Calculated properties

At the PBEsol level, neutral P on the Ga site (P_Ga) in monoclinic InGaAlP3 (P21, No. 4) (24-site supercell, all Δμ = 0 relative to the elemental phases) shows a formation energy of 2.42 eV.

At the N12 level, a neutral Te vacancy (site 3 of 6) in Mg3HgZn2Te6 (P3m1) (36-atom cell, from the pure elements) shows a formation energy of 3.09 eV.

At the HSE06 level, a neutral vacant Cs site (Va_Cs) in tetragonal Cs2CuAuCl2Br4 (I4/mmm, No. 139) (30-site supercell, all Δμ = 0 relative to the elemental phases) (remark: doubtful: it includes the strain energy of another functional's geometry) shows a formation energy of 4.80 eV.

At the HSE06 level, neutral In on the Sb site (In_Sb) (site 1 of 2) in tetragonal In4GaAs2Sb3 (I-4m2, No. 119) (30-site supercell, all Δμ = 0 relative to the elemental phases) (remark: doubtful: it includes the strain energy of another functional's geometry) shows a formation energy of 1.77 eV.

At the r2SCAN+rVV10 level, a neutral vacant Ni site (Va_Ni) in tetragonal ScRuNiSi2 (I-4m2, No. 119) (25-site supercell, all Δμ = 0 relative to the elemental phases) shows a formation energy of 2.52 eV.

According to PET-MAD-S 1.6 (machine-learned potential), a neutral vacant Pd site (Va_Pd) in monoclinic Ba4PtPdBr2 (P2/m, No. 10) (32-site supercell, all Δμ = 0 relative to the elemental phases) has a formation energy of 1.15 eV.

At the r²SCAN level, a neutral Pd vacancy (site 5 of 5) in TiPd14Sn (P4/mmm) (32-atom cell, from the pure elements) shows a formation energy of 1.34 eV.

At the PBEsol level, a neutral vacant Sn site (Va_Sn) in trigonal Y6CoSn2 (P31m, No. 157) (27-site supercell, all Δμ = 0 relative to the elemental phases) shows a formation energy of 3.14 eV.

At the MS0 level, a neutral vacant Ti site (Va_Ti) in monoclinic WTi2SnS8 (C2/m, No. 12) (36-site supercell, all Δμ = 0 relative to the elemental phases) (remark: doubtful: it includes the strain energy of another functional's geometry) shows a formation energy of 5.96 eV.

At the r²SCAN level, a neutral Sn-on-Cu antisite in Cu6SnO8 (Fm-3m) (30-atom cell, from the pure elements) shows a formation energy of -0.48 eV.

According to r²SCAN, a neutral native Ge interstitial (Ge_i) in monoclinic WGeAs (C2/m, No. 12) (36-site supercell, all Δμ = 0 relative to the elemental phases) has a formation energy of 4.31 eV.

According to r²SCAN, a neutral vacant Co site (Va_Co) (next to 4 Co, 4 Rh and 4 W) in tetragonal TiWRh3Co3 (P-4m2, No. 115) (32-site supercell, all Δμ = 0 relative to the elemental phases) has a formation energy of 2.13 eV.

At the r²SCAN level, a neutral vacant Pd site (Va_Pd) (4-fold site) in tetragonal SrPd2GaSn (P4/nmm, No. 129) (30-site supercell, all Δμ = 0 relative to the elemental phases) shows a formation energy of 1.18 eV.

According to PET-OMat-S (machine-learned potential), neutral Al on the Ti site (Al_Ti) in tetragonal TiCrAl6 (P4/mmm, No. 123) (32-site supercell, all Δμ = 0 relative to the elemental phases) has a formation energy of 2.42 eV.

At the r²SCAN level, a neutral vacant S site (Va_S) (next to 3 Cd and 1 Hg) in rhombohedral CdHg2ZnS4 (R3m, No. 160) (32-site supercell, all Δμ = 0 relative to the elemental phases) (remark: doubtful) shows a formation energy of 1.99 eV.

At the PBEsol level, a neutral Hf vacancy in HfSe (P63/mmc) (36-atom cell, Se-rich) shows a formation energy of -1.25 eV.